r²SCAN+rVV10 run on Sc2Te [No. 164] finished: calculated density = 4.613 g/cm3, ⟨dNN⟩ = 2.979 Å, unit cell dimension a = 3.805 Å, cell parameter along the c axis = 18.73 Å, average nearest-neighbor distance at the 6-coordinate Te site = 2.903 Å
SevenNet-l3i5 (machine-learned potential) run on Ni2Ti3O8 [No. 12] finished: B0 = 124 GPa